r2SCAN + SOC predicts that Cd2P3Cl [No. 15] has an intrinsic carrier concentration at 900 K of 8.3e+15 cm⁻³.
HSE06 + SOC gives SnS [No. 63] an intrinsic carrier concentration at 900 K of 4e+16 cm⁻³.
HSE06 + SOC predicts that WMoS4 [No. 187] has an intrinsic carrier concentration at 900 K of 2.7e+16 cm⁻³.
r2SCAN + SOC predicts that sulvanite Cu3NbSe4 [No. 215] has an intrinsic carrier concentration at 900 K of 2.6e+16 cm⁻³.
r2SCAN + SOC gives K2PtTe2 [No. 71] (remark: The undoped crystal's own electrons and holes change the coefficient by 10 μV/K or more up to 10¹⁹ per cm³ at 900 K, and the second set's often at heavier doping and lower temperature too. Those values, of which some even have their sign reversed, hang on the gap, and on giving electrons and holes the same relaxation time. r2SCAN usually makes a gap too narrow. HSE06 gives these bands a gap of 1.39 eV) an intrinsic carrier concentration at 600 K of 2.2e+16 cm⁻³ and an intrinsic carrier concentration at 900 K of 9.8e+17 cm⁻³.
r2SCAN + SOC predicts that Sc2S3 [No. 2] has an intrinsic carrier concentration at 900 K of 1.6e+16 cm⁻³.
r2SCAN + SOC gives As2SeS2 [R-3m] (remark: The undoped crystal's own electrons and holes change the coefficient by 10 μV/K or more up to 10¹⁹ per cm³ at 900 K, and the second set's often at heavier doping and lower temperature too. Those values hang on the gap, and on giving electrons and holes the same relaxation time. r2SCAN usually makes a gap too narrow. HSE06 gives these bands a gap of 1.16 eV) an intrinsic carrier concentration at 600 K of 3.9e+16 cm⁻³ and an intrinsic carrier concentration at 900 K of 1.3e+18 cm⁻³.
HSE06 + SOC predicts that MgHfPt2Sb2 [No. 122] has an intrinsic carrier concentration at 300 K of 2e+17 cm⁻³, an intrinsic carrier concentration at 600 K of 2e+18 cm⁻³ and an intrinsic carrier concentration at 900 K of 7.2e+18 cm⁻³.
r2SCAN + SOC predicts that K2Ba3Cu2Sb2S10 [No. 12] (remark: The undoped crystal's own electrons and holes change the coefficient by 10 μV/K or more up to 10¹⁸ per cm³ at 900 K, and the second set's often at heavier doping and lower temperature too. Those values hang on the gap, and on giving electrons and holes the same relaxation time. r2SCAN usually makes a gap too narrow. HSE06 gives these bands a gap of 2.23 eV) has an intrinsic carrier concentration at 900 K of 6.8e+16 cm⁻³.
r2SCAN + SOC gives Ag2TeS [No. 36] (remark: The undoped crystal's own electrons and holes change the coefficient by 10 μV/K or more up to 10²⁰ per cm³ at 300 K, up to 10²⁰ at 600 K and up to 10²¹ at 900 K, and the second set's often at heavier doping and lower temperature too. Those values, of which some even have their sign reversed, hang on the overlap, and on giving electrons and holes the same relaxation time. r2SCAN can close a real gap. HSE06 gives these bands no gap) an intrinsic carrier concentration at 300 K of 3e+20 cm⁻³, an intrinsic carrier concentration at 600 K of 3.3e+20 cm⁻³ and an intrinsic carrier concentration at 900 K of 3.7e+20 cm⁻³.
r2SCAN + SOC gives Ba2ZnAs2 [No. 72] (remark: The undoped crystal's own electrons and holes change the coefficient by 10 μV/K or more up to 10¹⁹ per cm³ at 900 K, and the second set's often at heavier doping and lower temperature too. Those values hang on the gap, and on giving electrons and holes the same relaxation time. r2SCAN usually makes a gap too narrow. HSE06 gives these bands a gap of 1.11 eV) an intrinsic carrier concentration at 600 K of 2.7e+16 cm⁻³ and an intrinsic carrier concentration at 900 K of 9.5e+17 cm⁻³.
r2SCAN + SOC predicts that Ag2CuPS4 [No. 82] has an intrinsic carrier concentration at 900 K of 1.1e+16 cm⁻³.
HSE06 + SOC gives CdO [Fm-3m] an intrinsic carrier concentration at 600 K of 1.5e+16 cm⁻³ and an intrinsic carrier concentration at 900 K of 5e+17 cm⁻³.
r2SCAN + SOC gives Cu2MgRh4S8 [No. 166] (remark: The undoped crystal's own electrons and holes change the coefficient by 10 μV/K or more up to 10¹⁸ per cm³ at 300 K, up to 10²⁰ at 600 K and up to 10²¹ at 900 K, and the second set's often at heavier doping and lower temperature too. Those values, of which some even have their sign reversed, hang on the gap, and on giving electrons and holes the same relaxation time. r2SCAN usually makes a gap too narrow. HSE06 gives these bands a gap of 0.98 eV) an intrinsic carrier concentration at 300 K of 1.7e+17 cm⁻³, an intrinsic carrier concentration at 600 K of 1.3e+19 cm⁻³ and an intrinsic carrier concentration at 900 K of 7.1e+19 cm⁻³.
HSE06 + SOC gives KZn4P3 [R-3m] an intrinsic carrier concentration at 600 K of 1.3e+15 cm⁻³ and an intrinsic carrier concentration at 900 K of 1e+17 cm⁻³.
r2SCAN + SOC gives Ba4Sn2O [No. 11] (remark: The undoped crystal's own electrons and holes change the coefficient by 10 μV/K or more up to 10²⁰ per cm³ at 300 K, up to 10²⁰ at 600 K and up to 10²⁰ at 900 K, and the second set's often at heavier doping and lower temperature too. Those values, of which some even have their sign reversed, hang on the overlap, and on giving electrons and holes the same relaxation time. r2SCAN can close a real gap. HSE06 gives these bands no gap) an intrinsic carrier concentration at 300 K of 4.9e+19 cm⁻³, an intrinsic carrier concentration at 600 K of 1.2e+20 cm⁻³ and an intrinsic carrier concentration at 900 K of 2.1e+20 cm⁻³.